Simulation summary

Ca2Pd2Si (space group Immm) was studied in WC (remark: doubtful), where its DOS near E_F (about ±0.2 eV) equals 0.500 states/eV per atom.
Within MS0, cubic Zr3Te (space group Pm-3m) is found to have a DOS near E_F (about ±0.2 eV) of 1.149 states/eV per atom.
orthorhombic AgCuSn (space group Amm2) was studied in SCAN+rVV10, where its DOS near E_F (about ±0.2 eV) equals 0.315 states/eV per atom and its ⟨v_F⟩ equals 10.09 10⁵ m/s.
trigonal PdNi2InSb (space group P3m1) (at p = 7.5 GPa) was studied in AM05, where its DOS near E_F (about ±0.2 eV) equals 0.493 states/eV per atom.